First-principles data

amorphous SiO2 with 1.4 free OH per nm², ligand transfer O* + NbF5 → O-NbF4* + F*, which hands F to a top Si atom (originally bonded to 4 O), 1.45 nm² cell
functional: r2SCAN+rVV10
remark: one patch of a glass that a learned potential made; the site is in a strained three-membered ring; the surface is metastable, as it has a lower form
Bader charge of the reacting O atom in the activated complex: -1.55 e
Bader charge of the reacting Si atom in the activated complex: 3.33 e
Bader charge of the reacting Nb atom in the activated complex: 3.04 e
Bader charge of the reacting F atom in the activated complex: -0.84 e

a-HfO2 with an OH site density of 6.7 sites/nm², reaction O-[C3H9Si]* + Hf(NMe2)4 → O-Hf(NMe2)3* + [C3H9Si]NMe2 (Hf(NMe2)4 = tetrakis(dimethylamido)hafnium) at a full inhibitor layer of (dimethylamino)trimethylsilane (bound by SiMe3(NMe2) + H* → SiC3H9* + C2H7N; 2.5 per nm²), 1.19 nm² periodic slab model
functional: r2SCAN+rVV10
remark: an unconfirmed saddle; one patch of a glass that a learned potential made; other bonds change too
qB(reacting O, TS) from Bader charge analysis: -1.53 e
qB(reacting Si, TS) from Bader charge analysis: 2.95 e
qB(reacting Hf, TS) from Bader charge analysis: 2.49 e
qB(reacting N, TS) from Bader charge analysis: -1.28 e